Simulation summary

Pb2SbO3Cl in R3; HSE06+D3; net spin moment: 0.00 μ_B/atom
SrAgP in #194; PBEsol; net spin moment: 0.00 μ_B/atom
UGaAl in #191; r2SCAN; net spin moment: 0.00 μ_B/atom
Co2Cu in #166; r2SCAN (remark: the magnetic order is undecided); net spin moment: 1.19 μ_B/atom
TlF3 in #225; HSE06; net spin moment: 0.00 μ_B/atom
Li4TiF7 in #44; r2SCAN+U (remark: the magnetic order is undecided); net spin moment: 0.08 μ_B/atom
Nb6RhAu in #200; PBE; net spin moment: 0.00 μ_B/atom
Ba2ZnP2 in #72; r2SCAN+rVV10; net spin moment: 0.00 μ_B/atom
LiV2O5 in #12; r2SCAN+U; net spin moment: 0.00 μ_B/atom
Rb2Ti3F14 in #150; r2SCAN+U; net spin moment: 0.00 μ_B/atom
HgI2 in #217; r2SCAN; net spin moment: 0.00 μ_B/atom
AcMnC in #129; r2SCAN; net spin moment: 0.00 μ_B/atom
LaRh3Si2 in #191; PBE; net spin moment: 0.00 μ_B/atom
Sc3ZrAl2Si4 in #38; r2SCAN; net spin moment: 0.00 μ_B/atom
Pt6Be2Al7 in C2/m; r2SCAN; net spin moment: 0.00 μ_B/atom
LiNiFe2F7 in P-1; r2SCAN+U; net spin moment: 0.55 μ_B/atom